Computed values

formula; system; method; ²⁷Al nuclear quadrupole coupling constant (NQCC) [MHz]; spin density integrated over the atom's Voronoi cell [electrons]
AlN (aluminum nitride); defect pair of a titanium atom occupying an aluminum lattice site and a scandium atom occupying an aluminum lattice site, charge -1, spin 1, about Cs symmetry, nucleus: Al with 4 N at 1.84 to 1.90 Å, 3.18 Å from the atom with the most spin, mean of 2 alike; r²SCAN on HSE06 geometries; -3.49; 0.008